{"compound": "amorphous In-Ga oxide (In:Ga = 1:1)", "system": "O atom (neighbours Ga at 1.86 Å (which has 3 O), In at 2.13 Å (6 O), In at 2.17 Å (6 O); 2.97 Å from the defect) at an O vacancy holding one H (charge 0; as H on metal; the missing O was bonded to 2 In and 1 Ga; nearest metals Ga at 2.0 Å, In at 2.0 Å, In at 2.1 Å, In at 3.7 Å and Ga at 3.7 Å)", "method": "HSE06 on r2SCAN geometries", "remark": "a learned potential made the glass; it may ionize in a larger cell; this form is never the stable one in HSE06", "s contribution to the local spin moment in the PAW sphere [electrons]": 0.008, "on-site p spin magnetisation within the PAW radius [electrons]": 0.036}
{"compound": "anatase TiO2", "space_group": "I41/amd", "system": "N on O's site next to N on O's site, charge -1, spin 1/2, about C1 symmetry, nucleus: Ti with 5 O at 1.92 to 2.00 Å and 1 N at 1.97 Å, 1.97 Å from the atom with the most spin", "method": "PBEsol on HSE06 geometries", "remark": "this charge is never the stable one", "⁴⁷Ti isotropic hyperfine coupling constant [MHz]": 2.77, "axial component of the ⁴⁷Ti hyperfine tensor, (A∥ − a_iso)/2 [MHz]": 0.27, "net spin within the atom's Voronoi cell [electrons]": -0.009}
{"compound": "reaction SiI₃N(C(CH₃)(NCH(CH₃)₂))(CH(CH₃)₂)* → iPr-amd* + SiI₃* on Ni/Si-terminated NiSi(010) (axes b < a < c)", "system": "iPr-amd: N,N'-diisopropylacetamidinate", "method": "harmonic transition-state theory on optB88-vdW//rev-vdW-DF2", "remark": "the same calculation in rev-vdW-DF2 missed its lab check on barriers; the surface itself rearranges; a lower path, on which other bonds change too, may exist; only an estimate, as no saddle converged; further bonds break past the saddle", "log₁₀ of the surface reaction probability per collision from the gas phase at 300 °C": -3.6}
{"compound": "Cl-passivated Ge(001)-(2×1)", "system": "reaction SiH2(g) + Cl* → SiH2Cl* (insertion in a surface bond) at a surface Sn atom next to Ge, 2.56 nm² simulation cell", "method": "ωB97M-V//r2SCAN+rVV10", "remark": "not checked against measurements; a lower path may exist; a structure isn't fully relaxed", "TS energy vs. separated reactants [eV]": -1.42}
{"compound": "Cu(111) (clean)", "system": "band of the rock of CH3 bonded to N (the highest in wavenumber of 3 such; one mode per cell) at the reacting site after the step SiMe3(NMe2) → SiMe3* + NMe2*, slab model with a cell area of 0.9 nm²", "method": "rev-vdW-DF2", "remark": "not checked against measurements; the product may have lower forms", "surface-normal component of the infrared intensity per cell [km/mol]": 1.1}
{"compound": "AlN (aluminum nitride)", "system": "H-Be pair (Hᵢ–Be_Al), net magnetization 1 μB (q = -1), 0 μB (q = -2)", "method": "HISS + one-dimensional multiphonon theory with HSE06 coupling", "remark": "one charge is never the lowest (negative U); the pair isn't bound at some charges; such values missed their lab check badly, and real capture can be far faster", "direct non-radiative multiphonon capture cross-section for electrons at 300 K, defect initially in charge state -1 [cm²]": 3.9e-19}
{"compound": "polar orthorhombic (Pca21) Hf₀.₅Zr₀.₅O₂ with Sn on 6.25% of the cation sites", "system": "(111) film with εxx = εyy = +2% in the film plane, one Hf₁₅Zr₁₅Sn₂O₆₄ SQS supercell, homogeneous reversal, former spacer layers carrying the polarization afterwards and former polar layers acting as spacers", "method": "HSE06 on r2SCAN+rVV10 geometries", "remark": "not checked against measurements; may be too low, as this method's own top may lie elsewhere; another path to the same state is lower", "ferroelectric switching energy barrier [meV per formula unit]": 13.5}
{"compound": "amorphous InGaZnO₄ quenched at 3 K/ps", "system": "In atom (bonded to 6 O; 3.48 Å from the defect) at an O vacancy with one H 3.6 Å away (charge -1; as H on metal; the missing O was bonded to 2 In and 1 Zn; the metals nearest to the vacant site are Zn at 1.4 Å, Ga at 1.5 Å, In at 2.4 Å, Zn at 2.9 Å and Zn at 3.5 Å)", "method": "r2SCAN", "remark": "not checked against measurements; a learned potential made the glass; metals trap two of the electrons, and in HSE06 such forms are almost never as stable as charge +1; without the cell's charged background, about 0.2 eV higher per unit of positive charge; with the core hole its sign may differ", "initial-state In 1s core-level binding energy shift relative to the In average in the defect-free film [eV]": -0.20, "initial-state In 1s core-level shift (CLS) from the same atom's binding energy in the pristine structure [eV]": -0.08}